Computed values

Crystal	Symmetry	System	Functional	Remark	Result
LaPd4Sn2 (001) surface	P42/mnm, #136	t_film = 10.6 Å	r2SCAN+SOC	doubtful: it includes the strain energy of another functional's geometry	surface energy per unit area 1.31 J/m^2
CuF8Fe2Sr	Cmmm, #65	-	TM	-	highest spin magnetic moment among all atomic sites 3.867 Bohr magnetons